Relaxed structures from a DFT study of a Ga vacancy near the interface of pseudomorphic Al0.25Ga0.75N on GaN(0001)

They can include metastable forms and reference structures, such as a clean host or a free molecule. Learned potentials proposed many of the starting structures, and made any amorphous part.

A periodic cell (Al20Ga139N160, charge +3), relaxed in r2SCAN:
319
Lattice="12.7344 0 0 0 11.0283 0 0 0 25.7721" pbc="T T T"
N 0.009 1.853 0.713
N 3.193 1.852 0.668
N 6.377 1.866 0.691
N 9.559 1.855 0.665
N 1.601 4.607 0.717
N 4.795 4.605 0.693
N 7.967 4.608 0.681
N 11.152 4.605 0.715
N 0.009 7.365 0.673
N 3.193 7.369 0.719
N 6.379 7.367 0.663
N 9.556 7.367 0.711
N 1.602 10.122 0.715
N 4.783 10.127 0.718
N 7.968 10.127 0.719
N 11.149 10.123 0.718
Ga 3.197 3.683 1.349
Ga 4.791 6.448 1.348
Ga 7.962 6.449 1.349
Ga 1.606 0.934 1.355
Ga 4.781 0.942 1.35
Ga 7.969 0.941 1.351
Ga 11.148 0.935 1.355
Ga 0.012 3.686 1.368
Ga 6.379 3.693 1.359
Ga 9.557 3.684 1.351
Ga 1.595 6.45 1.358
Ga 11.156 6.452 1.355
Ga 0.01 9.198 1.355
Ga 3.191 9.206 1.369
Ga 6.374 9.199 1.356
Ga 9.558 9.205 1.366
N 1.602 0.928 3.299
N 4.784 0.931 3.295
N 7.965 0.93 3.295
N 11.146 0.929 3.299
N 0.007 3.684 3.307
N 3.195 3.683 3.294
N 6.377 3.685 3.299
N 9.555 3.683 3.293
N 1.598 6.441 3.301
N 4.786 6.439 3.293
N 7.963 6.438 3.293
N 11.15 6.441 3.298
N 0.007 9.196 3.299
N 3.192 9.198 3.308
N 6.374 9.194 3.3
N 9.556 9.197 3.305
Ga 0.007 1.843 3.942
Ga 3.193 1.846 3.945
Ga 6.374 1.847 3.945
Ga 9.556 1.846 3.946
Ga 1.602 4.602 3.942
Ga 4.783 4.603 3.943
Ga 7.966 4.603 3.945
Ga 11.148 4.602 3.942
Ga 0.007 7.359 3.945
Ga 3.193 7.358 3.942
Ga 6.374 7.357 3.945
Ga 9.556 7.357 3.942
Ga 1.598 10.117 3.943
Ga 4.784 10.119 3.943
Ga 7.964 10.118 3.942
Ga 11.15 10.116 3.942
N 0.005 1.838 5.891
N 3.191 1.84 5.896
N 6.373 1.841 5.896
N 9.554 1.84 5.896
N 1.6 4.595 5.893
N 4.783 4.595 5.894
N 7.963 4.595 5.895
N 11.145 4.595 5.892
N 0.005 7.352 5.893
N 3.192 7.351 5.894
N 6.373 7.351 5.896
N 9.553 7.351 5.892
N 1.597 10.11 5.892
N 4.782 10.113 5.894
N 7.963 10.113 5.892
N 11.147 10.109 5.891
Ga 1.597 0.919 6.526
Ga 4.783 0.92 6.533
Ga 7.962 0.919 6.533
Ga 11.148 0.918 6.526
Ga 0.005 3.676 6.525
Ga 3.191 3.678 6.532
Ga 6.372 3.677 6.536
Ga 9.555 3.677 6.532
Ga 1.597 6.434 6.526
Ga 4.78 6.431 6.533
Ga 7.964 6.431 6.533
Ga 11.147 6.433 6.526
Ga 0.004 9.19 6.527
Ga 3.189 9.191 6.527
Ga 6.373 9.191 6.526
Ga 9.555 9.19 6.526
N 1.595 0.913 8.481
N 4.783 0.914 8.493
N 7.958 0.913 8.493
N 11.146 0.911 8.48
N 0.003 3.67 8.482
N 3.191 3.673 8.492
N 6.37 3.67 8.5
N 9.551 3.672 8.491
N 1.594 6.428 8.482
N 4.778 6.423 8.493
N 7.962 6.422 8.492
N 11.146 6.428 8.48
N 0.002 9.184 8.482
N 3.187 9.184 8.485
N 6.371 9.183 8.482
N 9.553 9.183 8.484
Ga 0.003 1.83 9.109
Ga 3.184 1.83 9.107
Ga 6.371 1.833 9.127
Ga 9.557 1.829 9.107
Ga 1.593 4.591 9.109
Ga 4.781 4.588 9.128
Ga 7.961 4.587 9.127
Ga 11.147 4.592 9.109
Ga 0.002 7.346 9.111
Ga 3.184 7.345 9.111
Ga 6.371 7.347 9.11
Ga 9.557 7.345 9.111
Ga 1.592 10.103 9.111
Ga 4.78 10.099 9.111
Ga 7.962 10.098 9.113
Ga 11.146 10.102 9.113
N 0 1.823 11.07
N 3.181 1.823 11.067
N 6.37 1.83 11.111
N 9.558 1.821 11.065
N 1.593 4.586 11.07
N 4.783 4.582 11.114
N 7.957 4.58 11.11
N 11.145 4.588 11.07
N 3.181 7.338 11.075
N 6.37 7.342 11.072
N 9.554 7.336 11.073
N 12.733 7.339 11.071
N 1.588 10.098 11.073
N 4.78 10.092 11.075
N 7.96 10.089 11.078
N 11.145 10.094 11.075
Ga 1.588 0.905 11.698
Ga 4.762 0.898 11.687
Ga 7.977 0.895 11.688
Ga 11.148 0.901 11.7
Ga 0 3.661 11.685
Ga 3.17 3.656 11.688
Ga 6.371 3.663 11.728
Ga 9.569 3.654 11.688
Ga 1.586 6.422 11.699
Ga 4.777 6.438 11.695
Ga 7.962 6.434 11.695
Ga 11.144 6.422 11.707
Ga -0.001 9.174 11.703
Ga 3.178 9.179 11.686
Ga 6.369 9.175 11.706
Ga 9.557 9.171 11.696
N -0.001 3.654 13.64
N 3.174 9.176 13.645
N 1.618 0.92 13.667
N 4.728 0.901 13.662
N 8.008 0.897 13.659
N 11.116 0.911 13.667
N 3.164 3.618 13.662
N 9.575 3.611 13.653
N 1.554 6.434 13.671
N 7.932 6.448 13.669
N 11.165 6.434 13.68
N 4.803 6.459 13.674
N 6.368 9.13 13.685
N 12.732 9.136 13.672
N 9.556 9.159 13.659
N 6.369 3.656 13.812
Ga 6.37 1.723 14.208
Ga 4.698 4.623 14.214
Ga 8.052 4.615 14.225
Al 3.171 1.815 14.255
Al 9.565 1.812 14.259
Ga 12.73 1.818 14.274
Ga 1.571 4.58 14.27
Ga 11.157 4.577 14.281
Ga 3.162 7.349 14.27
Al 6.375 7.333 14.28
Ga 9.553 7.331 14.301
Al 12.727 7.337 14.266
Ga 1.581 10.096 14.271
Ga 4.766 10.073 14.269
Ga 7.971 10.071 14.276
Ga 11.145 10.088 14.281
N 9.552 1.806 16.149
N 3.185 1.821 16.162
N 6.37 1.815 16.225
N 12.729 1.851 16.239
Al 6.373 3.648 16.155
N 7.963 4.545 16.222
N 1.561 4.559 16.237
N 4.786 4.576 16.233
N 11.178 4.558 16.231
N 6.383 7.31 16.207
N 12.723 7.333 16.169
N 3.176 7.375 16.24
N 1.616 10.078 16.238
N 4.746 10.066 16.242
N 7.992 10.059 16.246
N 11.1 10.055 16.248
N 9.512 7.329 16.298
Ga 1.587 0.905 16.831
Ga 4.76 0.898 16.804
Ga 7.99 0.893 16.805
Ga 11.134 0.893 16.837
Ga 3.172 3.649 16.807
Al 12.728 3.654 16.829
Ga 1.573 6.42 16.825
Ga 4.766 6.434 16.815
Ga 11.147 6.401 16.843
Al 9.547 9.147 16.842
Al 3.171 9.181 16.819
Ga 6.372 9.165 16.826
Ga 12.73 9.163 16.835
Ga 9.572 3.626 16.895
Ga 7.934 6.338 16.879
N 0.024 3.661 18.725
N 9.542 9.121 18.744
N 3.173 9.204 18.72
N 1.638 0.94 18.795
N 4.749 0.941 18.78
N 8.021 0.901 18.779
N 11.119 0.883 18.802
N 3.204 3.634 18.779
N 9.647 3.56 18.767
N 1.555 6.444 18.794
N 11.175 6.427 18.811
N 4.784 6.484 18.791
N 0.007 9.131 18.8
N 6.373 9.144 18.799
N 7.863 6.282 19.013
Al 3.179 1.837 19.407
Ga 12.727 1.832 19.389
Al 9.583 1.857 19.373
Ga 11.114 4.548 19.365
Ga 1.542 4.594 19.4
Al 12.73 7.341 19.406
Ga 3.12 7.405 19.409
Ga 7.999 10.049 19.415
Ga 1.578 10.117 19.404
Ga 4.746 10.074 19.404
Ga 11.149 10.076 19.401
Ga 6.401 1.505 19.479
Ga 4.503 4.775 19.497
Ga 9.605 7.318 19.468
Al 6.288 7.4 19.455
N 7.496 5.059 19.642
N 7.626 4.936 20.91
N 9.561 1.835 21.281
N 3.185 1.861 21.287
N 6.385 1.91 21.318
N 0.007 7.359 21.295
N 6.327 7.436 21.315
N 0.007 1.892 21.355
N 1.575 4.598 21.353
N 4.765 4.617 21.352
N 11.21 4.603 21.35
N 3.179 7.419 21.358
N 9.589 7.434 21.393
N 1.625 10.106 21.358
N 4.737 10.133 21.353
N 7.998 10.117 21.366
N 11.124 10.094 21.36
Al 6.311 3.702 21.881
Ga 1.597 0.93 21.977
Ga 4.737 0.946 21.993
Ga 8 0.936 22
Ga 11.184 0.898 21.977
Ga 9.834 3.534 22.035
Al 0.045 3.686 21.973
Ga 3.15 3.667 22.004
Ga 1.586 6.457 21.988
Ga 4.763 6.503 22.016
Ga 11.176 6.456 22.003
Ga 7.958 6.619 21.978
Ga 0.013 9.187 21.983
Al 3.176 9.22 21.984
Al 9.574 9.233 21.998
Ga 6.355 9.256 22.003
N 6.4 3.716 23.757
N 1.638 0.958 23.922
N 4.756 0.97 23.92
N 8 0.962 23.923
N 11.117 0.957 23.92
N 0.012 3.693 23.858
N 3.197 3.654 23.93
N 9.56 3.655 23.9
N 1.567 6.47 23.929
N 4.814 6.477 23.934
N 7.93 6.474 23.892
N 11.189 6.471 23.937
N 0.009 9.167 23.928
N 3.195 9.213 23.864
N 6.373 9.179 23.934
N 9.555 9.215 23.874
Ga 0.013 1.859 24.548
Ga 6.38 1.878 24.526
Ga 4.796 4.614 24.529
Ga 7.96 4.622 24.519
Ga 9.568 7.381 24.55
Ga 1.603 10.126 24.549
Al 9.561 1.838 24.562
Al 3.188 1.855 24.559
Ga 1.598 4.615 24.556
Ga 11.18 4.625 24.562
Al 0.014 7.374 24.561
Ga 3.183 7.383 24.558
Al 6.37 7.38 24.555
Ga 4.775 10.131 24.558
Ga 7.97 10.125 24.56
Ga 11.152 10.122 24.554

A periodic cell (Al20Ga139N160, charge +1), relaxed in r2SCAN:
319
Lattice="12.7344 0 0 0 11.0283 0 0 0 25.7721" pbc="T T T"
N 9.555 1.868 0.641
N 0.007 1.859 0.703
N 3.191 1.858 0.651
N 6.374 1.871 0.682
N 1.6 4.612 0.702
N 4.792 4.611 0.686
N 7.966 4.618 0.687
N 11.147 4.611 0.696
N 0.009 7.372 0.668
N 3.193 7.373 0.707
N 6.376 7.373 0.657
N 9.557 7.377 0.709
N 1.601 10.127 0.707
N 4.78 10.133 0.705
N 7.967 10.136 0.709
N 11.148 10.132 0.711
Ga 1.605 0.941 1.335
Ga 4.779 0.947 1.33
Ga 11.142 0.947 1.333
Ga 7.969 0.951 1.329
Ga 0.008 3.694 1.344
Ga 3.195 3.688 1.329
Ga 6.376 3.698 1.344
Ga 9.556 3.691 1.335
Ga 1.596 6.454 1.339
Ga 4.789 6.452 1.332
Ga 7.96 6.458 1.337
Ga 11.155 6.455 1.337
Ga 0.008 9.205 1.341
Ga 3.191 9.21 1.349
Ga 6.373 9.207 1.336
Ga 9.557 9.215 1.351
N 1.598 0.932 3.288
N 4.78 0.934 3.284
N 7.964 0.935 3.283
N 11.142 0.934 3.286
N 0.004 3.688 3.293
N 3.19 3.686 3.283
N 6.373 3.689 3.291
N 9.553 3.687 3.285
N 1.595 6.445 3.291
N 4.783 6.444 3.285
N 7.961 6.445 3.287
N 11.148 6.445 3.288
N 0.004 9.2 3.293
N 3.189 9.202 3.298
N 6.371 9.2 3.288
N 9.554 9.203 3.298
Ga 0.004 1.848 3.929
Ga 3.189 1.849 3.932
Ga 6.372 1.849 3.93
Ga 9.553 1.85 3.934
Ga 1.598 4.605 3.929
Ga 4.779 4.606 3.93
Ga 7.964 4.607 3.933
Ga 11.146 4.606 3.931
Ga 0.004 7.362 3.935
Ga 3.189 7.361 3.931
Ga 6.371 7.363 3.934
Ga 9.555 7.362 3.932
Ga 1.596 10.121 3.932
Ga 4.781 10.122 3.93
Ga 7.961 10.123 3.93
Ga 11.147 10.122 3.932
N 0.001 1.84 5.884
N 3.186 1.84 5.885
N 6.369 1.84 5.885
N 9.551 1.841 5.887
N 1.594 4.596 5.884
N 4.778 4.597 5.884
N 7.961 4.597 5.886
N 11.143 4.597 5.885
N 0.001 7.353 5.888
N 3.186 7.353 5.886
N 6.369 7.354 5.887
N 9.552 7.354 5.886
N 1.593 10.111 5.886
N 4.778 10.112 5.885
N 7.96 10.113 5.885
N 11.143 10.112 5.886
Ga 1.593 0.92 6.523
Ga 4.777 0.92 6.525
Ga 7.96 0.92 6.527
Ga 11.143 0.92 6.525
Ga 0.001 3.677 6.524
Ga 3.185 3.678 6.524
Ga 6.368 3.677 6.526
Ga 9.552 3.678 6.526
Ga 1.594 6.434 6.524
Ga 4.777 6.434 6.526
Ga 7.96 6.434 6.527
Ga 11.143 6.434 6.526
Ga 0 9.192 6.525
Ga 3.185 9.191 6.524
Ga 6.369 9.192 6.525
Ga 9.551 9.191 6.525
N 1.589 0.911 8.478
N 4.775 0.91 8.481
N 7.957 0.91 8.483
N 11.139 0.91 8.48
N 3.183 3.669 8.48
N 6.366 3.668 8.485
N 9.548 3.669 8.482
N 12.731 3.669 8.482
N 1.59 6.426 8.48
N 4.775 6.425 8.482
N 7.957 6.425 8.483
N 11.139 6.426 8.482
N 3.183 9.182 8.483
N 6.367 9.181 8.482
N 9.548 9.181 8.484
N 12.731 9.183 8.481
Ga 3.181 1.829 9.113
Ga 6.365 1.828 9.118
Ga 9.549 1.83 9.117
Ga 12.732 1.828 9.115
Ga 1.59 4.588 9.116
Ga 4.773 4.588 9.12
Ga 7.958 4.587 9.121
Ga 11.139 4.588 9.12
Ga 3.183 7.342 9.118
Ga 6.367 7.343 9.12
Ga 9.548 7.342 9.122
Ga 12.731 7.344 9.116
Ga 1.589 10.101 9.115
Ga 4.776 10.099 9.118
Ga 7.957 10.099 9.122
Ga 11.14 10.1 9.119
N 3.179 1.82 11.069
N 6.363 1.818 11.079
N 9.546 1.822 11.074
N 12.728 1.818 11.073
N 1.589 4.58 11.074
N 4.77 4.58 11.081
N 7.956 4.579 11.081
N 11.133 4.582 11.08
N 3.182 7.331 11.079
N 6.367 7.332 11.079
N 9.543 7.33 11.083
N 12.728 7.335 11.073
N 1.585 10.092 11.074
N 4.777 10.089 11.079
N 7.953 10.089 11.084
N 11.137 10.091 11.079
Ga 1.586 0.902 11.708
Ga 4.768 0.899 11.707
Ga 7.957 0.9 11.711
Ga 11.136 0.901 11.712
Ga 3.177 3.656 11.707
Ga 6.364 3.658 11.703
Ga 9.544 3.657 11.718
Ga 12.727 3.658 11.698
Ga 1.585 6.417 11.71
Ga 4.775 6.418 11.719
Ga 7.954 6.412 11.725
Ga 11.137 6.418 11.72
Ga 3.178 9.172 11.7
Ga 6.364 9.165 11.722
Ga 9.546 9.167 11.712
Ga 12.729 9.171 11.713
N 12.724 3.652 13.647
N 1.612 0.912 13.67
N 4.735 0.905 13.672
N 7.982 0.907 13.676
N 11.102 0.909 13.674
N 3.176 3.615 13.672
N 6.36 3.647 13.662
N 9.538 3.617 13.685
N 1.554 6.429 13.674
N 4.808 6.427 13.691
N 7.923 6.41 13.699
N 11.159 6.432 13.688
N 6.365 9.115 13.692
N 12.727 9.132 13.676
N 3.177 9.164 13.651
N 9.542 9.152 13.67
Al 3.172 1.81 14.267
Ga 6.356 1.802 14.273
Al 9.544 1.812 14.277
Ga 12.724 1.814 14.285
Ga 1.58 4.571 14.28
Ga 4.764 4.567 14.28
Ga 7.949 4.556 14.309
Ga 11.135 4.572 14.293
Ga 3.177 7.327 14.287
Al 6.373 7.315 14.304
Ga 9.535 7.316 14.318
Al 12.726 7.33 14.277
Ga 1.585 10.085 14.285
Ga 4.769 10.076 14.285
Ga 7.954 10.081 14.295
Ga 11.134 10.082 14.293
N 3.17 1.804 16.16
N 6.347 1.826 16.244
N 9.539 1.807 16.164
N 12.72 1.847 16.244
N 1.55 4.553 16.236
N 11.165 4.559 16.242
N 6.393 7.293 16.226
N 12.726 7.328 16.174
N 3.186 7.355 16.249
N 4.745 10.046 16.246
N 1.619 10.061 16.245
N 4.791 4.542 16.256
N 7.893 4.505 16.307
N 9.51 7.327 16.312
N 7.983 10.061 16.257
N 11.096 10.052 16.254
Ga 1.581 0.894 16.841
Ga 4.743 0.877 16.838
Ga 7.963 0.897 16.842
Ga 11.121 0.895 16.848
Ga 3.155 3.632 16.837
Al 6.322 3.609 16.809
Al 12.724 3.653 16.841
Ga 1.58 6.409 16.841
Al 3.178 9.158 16.843
Ga 12.728 9.159 16.848
Ga 9.556 3.63 16.899
Ga 7.944 6.324 16.915
Ga 4.774 6.403 16.854
Ga 11.149 6.406 16.857
Ga 6.369 9.148 16.852
Al 9.535 9.154 16.86
N 0.028 3.669 18.731
N 3.195 9.155 18.737
N 1.611 0.914 18.798
N 4.723 0.907 18.79
N 11.096 0.906 18.805
N 7.951 0.968 18.796
N 3.175 3.609 18.788
N 9.668 3.585 18.782
N 1.569 6.437 18.8
N 4.843 6.378 18.811
N 11.185 6.452 18.817
N 0.001 9.136 18.806
N 6.384 9.105 18.813
N 9.524 9.165 18.756
N 7.952 6.247 19.085
Ga 6.311 1.957 19.32
Ga 4.853 4.461 19.336
Al 3.166 1.814 19.39
Ga 12.721 1.837 19.392
Al 9.537 1.858 19.381
Ga 1.599 4.58 19.402
Ga 11.151 4.577 19.382
Al 0.02 7.345 19.41
Ga 3.194 7.32 19.407
Ga 1.601 10.088 19.404
Ga 4.772 10.091 19.404
Ga 7.947 10.126 19.415
Ga 11.142 10.096 19.407
Al 6.317 7.343 19.472
Ga 9.625 7.37 19.486
N 7.813 4.965 19.67
N 7.891 4.862 21.028
N 3.183 1.855 21.278
N 6.378 1.929 21.303
N 9.543 1.869 21.279
N 4.82 4.596 21.313
N 0.018 7.372 21.298
N 6.349 7.414 21.329
N 0.004 1.899 21.354
N 1.574 4.596 21.36
N 11.196 4.618 21.354
N 3.196 7.405 21.36
N 9.604 7.463 21.409
N 1.633 10.104 21.361
N 4.745 10.124 21.359
N 7.995 10.125 21.368
N 11.124 10.124 21.366
Ga 4.771 0.959 21.944
Ga 7.957 0.96 21.947
Ga 3.193 3.682 21.949
Al 6.352 3.705 21.886
Ga 9.65 3.663 21.922
Ga 1.602 0.937 21.962
Ga 11.153 0.948 21.964
Al 0.025 3.695 21.963
Ga 4.778 6.45 21.969
Ga 1.6 6.454 21.973
Ga 11.184 6.47 21.995
Ga 7.978 6.604 21.983
Ga 0.012 9.204 21.975
Al 3.191 9.21 21.968
Ga 6.36 9.245 21.988
Al 9.571 9.259 21.992
N 6.408 3.728 23.776
N 1.635 0.963 23.916
N 4.756 0.976 23.9
N 7.995 0.973 23.901
N 11.112 0.973 23.916
N 0.009 3.701 23.853
N 3.202 3.661 23.905
N 9.542 3.681 23.858
N 1.568 6.477 23.924
N 4.819 6.475 23.916
N 7.937 6.491 23.908
N 11.191 6.482 23.936
N 0.007 9.176 23.927
N 3.195 9.215 23.858
N 6.374 9.184 23.932
N 9.557 9.23 23.875
Ga 0.011 1.867 24.528
Al 3.194 1.863 24.527
Ga 6.379 1.884 24.502
Al 9.551 1.867 24.516
Ga 1.603 4.616 24.526
Ga 4.797 4.617 24.508
Ga 7.965 4.634 24.518
Ga 11.16 4.622 24.523
Al 0.016 7.38 24.548
Ga 3.193 7.382 24.532
Al 6.369 7.385 24.537
Ga 9.57 7.396 24.539
Ga 1.606 10.131 24.531
Ga 4.777 10.142 24.53
Ga 7.967 10.144 24.537
Ga 11.151 10.14 24.538

A periodic cell (Al20Ga139N160, charge +3), relaxed in r2SCAN:
319
Lattice="12.7344 0 0 0 11.0283 0 0 0 25.7721" pbc="T T T"
N 0.019 1.836 0.72
N 3.202 1.837 0.668
N 6.386 1.847 0.691
N 9.568 1.838 0.662
N 1.613 4.591 0.716
N 4.806 4.587 0.688
N 7.976 4.592 0.678
N 11.161 4.589 0.709
N 0.019 7.348 0.672
N 6.387 7.348 0.662
N 3.204 7.35 0.713
N 9.565 7.35 0.714
N 1.612 10.105 0.717
N 4.793 10.107 0.716
N 7.976 10.105 0.715
N 11.156 10.103 0.719
Ga 4.789 0.924 1.348
Ga 7.98 0.923 1.346
Ga 3.207 3.667 1.348
Ga 9.567 3.668 1.347
Ga 4.798 6.429 1.347
Ga 7.97 6.43 1.349
Ga 1.616 0.918 1.357
Ga 11.155 0.92 1.354
Ga 0.02 3.672 1.365
Ga 6.389 3.675 1.357
Ga 1.605 6.434 1.356
Ga 11.168 6.432 1.354
Ga 0.018 9.181 1.356
Ga 3.2 9.188 1.367
Ga 6.383 9.182 1.356
Ga 9.566 9.189 1.369
N 1.607 0.92 3.301
N 4.788 0.921 3.293
N 7.97 0.921 3.291
N 11.15 0.92 3.298
N 0.011 3.676 3.305
N 3.199 3.674 3.294
N 6.381 3.676 3.296
N 9.559 3.674 3.291
N 1.602 6.433 3.299
N 4.79 6.43 3.292
N 7.967 6.429 3.291
N 11.154 6.433 3.297
N 0.011 9.188 3.299
N 3.196 9.189 3.306
N 6.378 9.185 3.299
N 9.56 9.188 3.307
Ga 0.011 1.837 3.941
Ga 3.197 1.839 3.945
Ga 6.379 1.838 3.941
Ga 9.559 1.838 3.944
Ga 1.606 4.594 3.941
Ga 4.788 4.594 3.942
Ga 7.97 4.594 3.943
Ga 11.151 4.594 3.941
Ga 3.196 7.349 3.941
Ga 6.378 7.349 3.944
Ga 9.56 7.349 3.941
Ga 0.011 7.352 3.944
Ga 1.602 10.109 3.942
Ga 4.787 10.111 3.941
Ga 7.968 10.111 3.941
Ga 11.154 10.109 3.942
N 0.004 1.838 5.89
N 3.19 1.84 5.896
N 6.372 1.841 5.893
N 9.553 1.84 5.894
N 1.598 4.595 5.892
N 4.782 4.595 5.894
N 7.962 4.595 5.894
N 11.144 4.595 5.891
N 0.004 7.353 5.892
N 3.19 7.351 5.892
N 6.372 7.351 5.894
N 9.553 7.352 5.891
N 1.596 10.11 5.892
N 4.781 10.113 5.891
N 7.963 10.113 5.891
N 11.147 10.111 5.891
Ga 1.594 0.92 6.526
Ga 4.782 0.922 6.531
Ga 7.961 0.922 6.531
Ga 11.146 0.92 6.526
Ga 0.003 3.676 6.525
Ga 3.189 3.679 6.531
Ga 6.371 3.677 6.534
Ga 9.553 3.678 6.532
Ga 1.595 6.434 6.525
Ga 4.779 6.432 6.531
Ga 7.963 6.432 6.531
Ga 11.146 6.434 6.525
Ga 0.003 9.191 6.527
Ga 3.187 9.192 6.524
Ga 6.371 9.192 6.524
Ga 9.555 9.192 6.525
N 1.587 0.922 8.482
N 4.777 0.925 8.491
N 7.953 0.924 8.491
N 11.14 0.922 8.482
N 3.183 3.682 8.492
N 6.364 3.679 8.498
N 9.544 3.681 8.491
N 12.73 3.678 8.483
N 1.587 6.436 8.481
N 4.772 6.431 8.49
N 7.957 6.431 8.49
N 11.14 6.435 8.48
N 3.18 9.194 8.482
N 6.365 9.193 8.479
N 9.549 9.194 8.483
N 12.731 9.193 8.482
Ga 3.177 1.84 9.107
Ga 6.365 1.843 9.127
Ga 9.551 1.84 9.109
Ga 12.73 1.841 9.114
Ga 1.585 4.6 9.11
Ga 4.774 4.596 9.125
Ga 7.954 4.596 9.126
Ga 11.14 4.6 9.11
Ga 3.176 7.355 9.107
Ga 6.364 7.357 9.104
Ga 9.552 7.355 9.109
Ga 12.73 7.356 9.11
Ga 1.586 10.113 9.11
Ga 4.773 10.11 9.107
Ga 7.956 10.111 9.108
Ga 11.142 10.114 9.112
N 3.169 1.84 11.068
N 6.36 1.847 11.113
N 9.546 1.841 11.07
N 12.722 1.843 11.078
N 1.577 4.602 11.074
N 4.769 4.596 11.109
N 7.945 4.597 11.108
N 11.131 4.602 11.072
N 3.168 7.355 11.069
N 6.358 7.362 11.063
N 9.549 7.355 11.07
N 12.722 7.356 11.07
N 1.578 10.115 11.072
N 4.768 10.112 11.069
N 7.95 10.114 11.071
N 11.138 10.118 11.075
Ga 1.576 0.922 11.698
Ga 4.752 0.916 11.687
Ga 7.967 0.916 11.695
Ga 11.134 0.923 11.707
Ga 3.155 3.673 11.688
Ga 6.358 3.682 11.727
Ga 9.554 3.674 11.694
Ga 12.718 3.682 11.695
Ga 1.576 6.439 11.699
Ga 11.136 6.436 11.706
Ga 4.764 6.455 11.684
Ga 7.952 6.455 11.687
Ga 3.169 9.196 11.682
Ga 6.359 9.198 11.694
Ga 9.547 9.194 11.686
Ga 12.723 9.191 11.7
N 3.162 9.2 13.64
N 9.546 9.197 13.641
N 1.602 0.943 13.669
N 4.714 0.929 13.661
N 7.997 0.93 13.673
N 11.094 0.947 13.683
N 3.139 3.641 13.662
N 9.549 3.641 13.668
N 12.705 3.682 13.659
N 11.159 6.445 13.68
N 1.541 6.455 13.671
N 4.783 6.481 13.655
N 7.92 6.483 13.652
N 6.354 9.166 13.664
N 12.718 9.158 13.67
N 6.349 3.685 13.811
Ga 6.354 1.753 14.214
Ga 4.674 4.65 14.207
Ga 8.023 4.66 14.224
Al 3.156 1.838 14.255
Al 9.544 1.849 14.281
Ga 12.718 1.843 14.278
Ga 1.55 4.605 14.276
Ga 11.124 4.598 14.301
Ga 3.151 7.371 14.266
Al 6.354 7.368 14.255
Ga 9.55 7.369 14.28
Al 12.714 7.358 14.265
Ga 1.57 10.116 14.268
Ga 4.754 10.098 14.267
Ga 7.956 10.094 14.272
Ga 11.132 10.116 14.274
N 6.343 7.361 16.146
N 3.167 1.846 16.162
N 6.355 1.853 16.233
N 9.526 1.87 16.207
N 12.718 1.883 16.246
Al 6.343 3.691 16.156
N 1.52 4.581 16.249
N 4.75 4.601 16.224
N 7.916 4.618 16.222
N 3.159 7.396 16.234
N 9.541 7.395 16.231
N 12.711 7.353 16.169
N 1.604 10.102 16.235
N 4.728 10.099 16.235
N 7.979 10.09 16.241
N 11.099 10.106 16.239
N 11.105 4.566 16.3
Ga 1.575 0.925 16.831
Ga 4.744 0.923 16.805
Ga 7.96 0.909 16.816
Ga 11.13 0.928 16.832
Ga 3.143 3.672 16.805
Al 12.691 3.677 16.843
Ga 1.562 6.446 16.828
Ga 11.122 6.446 16.842
Ga 4.766 6.465 16.8
Al 3.161 9.201 16.814
Ga 6.351 9.183 16.828
Al 9.548 9.189 16.83
Ga 12.719 9.19 16.828
Ga 9.456 3.695 16.879
Ga 7.932 6.47 16.894
N 12.676 3.677 18.745
N 3.162 9.209 18.715
N 9.583 9.204 18.727
N 8.007 0.904 18.791
N 1.625 0.955 18.797
N 4.735 0.959 18.779
N 11.115 0.955 18.797
N 3.163 3.643 18.781
N 1.547 6.456 18.798
N 4.792 6.484 18.773
N 11.167 6.451 18.811
N 7.917 6.575 18.766
N 0.003 9.158 18.794
N 6.335 9.174 18.799
N 9.374 3.667 19.014
Ga 0.002 1.846 19.418
Al 3.172 1.843 19.41
Ga 1.517 4.608 19.404
Al 6.4 7.346 19.37
Ga 9.514 7.337 19.365
Ga 3.139 7.405 19.398
Al 12.724 7.364 19.404
Ga 7.983 10.02 19.393
Ga 1.581 10.122 19.404
Ga 4.74 10.074 19.398
Ga 11.153 10.102 19.401
Ga 6.384 1.503 19.493
Al 9.562 1.736 19.454
Ga 11.145 4.643 19.468
Ga 4.484 4.785 19.475
N 8.136 3.956 19.642
N 8.092 4.137 20.91
N 3.2 1.834 21.288
N 6.374 1.812 21.349
N 9.602 1.761 21.316
N 4.845 4.572 21.313
N 0.022 7.345 21.293
N 6.368 7.352 21.278
N 9.596 7.396 21.35
N 0.026 1.873 21.37
N 1.596 4.572 21.354
N 11.243 4.583 21.393
N 3.203 7.382 21.352
N 1.642 10.086 21.358
N 4.74 10.085 21.352
N 8.009 10.067 21.356
N 11.15 10.078 21.358
Al 6.36 3.611 21.875
Ga 1.613 0.909 21.985
Ga 4.739 0.894 22.003
Ga 8.014 0.878 22.012
Ga 11.203 0.881 22.002
Ga 3.185 3.642 21.992
Ga 9.717 3.579 21.977
Al 0.057 3.664 21.996
Ga 1.601 6.435 21.982
Ga 11.188 6.445 22.001
Ga 4.796 6.458 21.994
Ga 7.979 6.74 22.031
Ga 0.03 9.17 21.984
Al 3.186 9.182 21.982
Ga 6.359 9.216 21.98
Al 9.6 9.212 21.976
N 6.42 3.681 23.753
N 1.653 0.935 23.927
N 4.763 0.937 23.928
N 8.016 0.928 23.931
N 11.137 0.931 23.937
N 3.219 3.632 23.919
N 9.575 3.629 23.891
N 0.033 3.669 23.873
N 1.58 6.447 23.924
N 4.83 6.445 23.918
N 7.946 6.447 23.898
N 11.202 6.451 23.936
N 0.023 9.144 23.929
N 6.384 9.144 23.919
N 3.205 9.184 23.863
N 9.571 9.185 23.859
Ga 6.393 1.844 24.526
Ga 4.817 4.585 24.522
Ga 7.984 4.578 24.516
Ga 11.183 4.591 24.548
Ga 0.029 1.836 24.558
Al 3.202 1.833 24.559
Al 9.579 1.824 24.553
Ga 1.616 4.593 24.554
Al 0.028 7.351 24.56
Ga 3.196 7.355 24.55
Al 6.37 7.353 24.559
Ga 9.597 7.362 24.561
Ga 1.616 10.103 24.551
Ga 4.785 10.1 24.555
Ga 7.984 10.093 24.555
Ga 11.166 10.099 24.556
